Calculated properties

According to harmonic transition-state theory on optB88-vdW//rev-vdW-DF2, the ScSi(010) surface reaction cyclo[CH2CH2CH2CH2CH](ad) → cyclo[CH2CH2CH2CHCH](ad) + H(ad) (Sc/Si-terminated, axis convention c < a < b) (remark: the same calculation in rev-vdW-DF2 missed its lab check on barriers; the program warned about an electronic state) has a log10 of the forward rate constant in s⁻¹ at 200 °C of 7.0, a log10 of the forward rate constant in s⁻¹ at 300 °C of 8.1, a log10 of the forward rate constant in s⁻¹ at 400 °C of 8.9 and a log10 of the site-normalized backward rate constant in s⁻¹ at unit coverages, 300 °C of 9.1.

According to harmonic transition-state theory on RPBE//rev-vdW-DF2, the surface reaction Al(CH3)2ClF(ads) + RhF5(ads) → Rh(CH3)F5(ads) + Al(CH3)ClF(ads) on Al/Rh-terminated RhAl(110) (remark: only an estimate, as no saddle converged; further bonds break past the saddle) has a log10 of the forward rate constant in s⁻¹ at 200 °C, per site at unit coverages of 0.4, a log10 of the forward rate constant in s⁻¹ at 300 °C, per site at unit coverages of 2.4, a log10 of the forward rate constant in s⁻¹ at 400 °C, per site at unit coverages of 3.8 and a log10 of the site-normalized backward rate constant in s⁻¹ at unit coverages, 300 °C of 9.6.

At the harmonic transition-state theory on optB88-vdW//rev-vdW-DF2 level, the reaction Ni(EtCp)2* + H* → Ni(EtCp)* + EtCpH* on Ni-terminated δ-Ni2Si(100) (axes b < a < c) (EtCpH: 1-ethylcyclopentadiene) (remark: the same calculation in rev-vdW-DF2 missed its lab check on barriers; the path may rise further; only an estimate, as no saddle converged) shows a log10 of the forward rate constant in s⁻¹ at 200 °C, per site at unit coverages of 2.3, a log10 of the forward rate constant in s⁻¹ at 300 °C, per site at unit coverages of 4.1, a log10 of the forward rate constant in s⁻¹ at 400 °C, per site at unit coverages of 5.4 and a log10 of the site-normalized backward rate constant in s⁻¹ at unit coverages, 300 °C of -17.2.

According to harmonic transition-state theory on optB88-vdW//rev-vdW-DF2, CH3CH* → CH3C* + H* on Ir(111) (remark: the same calculation in rev-vdW-DF2 missed its lab check on barriers; the saddle is mainly another motion than the bond's breaking) has a log10 of the forward rate constant in s⁻¹ at 200 °C of 12.3, a log10 of the forward rate constant in s⁻¹ at 300 °C of 12.3, a log10 of the forward rate constant in s⁻¹ at 400 °C of 12.3 and a log10 of the site-normalized backward rate constant in s⁻¹ at unit coverages, 300 °C of 3.4.

At the harmonic transition-state theory on r2SCAN+rVV10//rev-vdW-DF2 level, the reaction HCOOH* → COOH* + H* on Mo(110) (remark: the same calculation in rev-vdW-DF2 missed its lab check on barriers) shows a log10 of the forward rate constant in s⁻¹ at 200 °C of 10.3, a log10 of the forward rate constant in s⁻¹ at 300 °C of 10.9, a log10 of the forward rate constant in s⁻¹ at 400 °C of 11.3, a log10 of the site-normalized backward rate constant in s⁻¹ at unit coverages, 300 °C of 4.6 and a log10 of the reaction probability per incident gas molecule at 300 °C of 0.0.

At the harmonic transition-state theory on optB88-vdW//rev-vdW-DF2 level, cyclo[C(CH2CH3)(SiH2)CHCHCHCH](ads) → cyclo[C(CH2CH3)(SiH)CHCHCHCH](ads) + H(ads) on the mixed Ru/Si-terminated (110) surface of CsCl-structured RuSi (remark: the same calculation in rev-vdW-DF2 missed its lab check on barriers) shows a log10 of the forward rate constant in s⁻¹ at 200 °C of 8.4, a log10 of the forward rate constant in s⁻¹ at 300 °C of 9.3, a log10 of the forward rate constant in s⁻¹ at 400 °C of 10.0 and a log10 of the site-normalized backward rate constant in s⁻¹ at unit coverages, 300 °C of 10.3.

According to harmonic transition-state theory on RPBE//rev-vdW-DF2, the reaction MoOBr3* → MoOBr2* + Br* on Si-terminated Mo3Si(110) (remark: no saddle, as the path falls straight to the products) has a log10 of the forward rate constant in s⁻¹ at 200 °C of 13.0, a log10 of the forward rate constant in s⁻¹ at 300 °C of 13.1, a log10 of the forward rate constant in s⁻¹ at 400 °C of 13.1 and a log10 of the site-normalized backward rate constant in s⁻¹ at unit coverages, 300 °C of 8.8.

At the harmonic transition-state theory on RPBE//rev-vdW-DF2 level, CH4* dissociation to CH3* + H* on the CoSi2(110) surface exposing both Co and Si shows a log10 of the forward rate constant in s⁻¹ at 200 °C of -1.2, a log10 of the forward rate constant in s⁻¹ at 300 °C of 0.8, a log10 of the forward rate constant in s⁻¹ at 400 °C of 2.2, a log10 of the site-normalized backward rate constant in s⁻¹ at unit coverages, 300 °C of 6.2 and a log10 of the reaction probability per incident gas molecule at 300 °C of -12.4.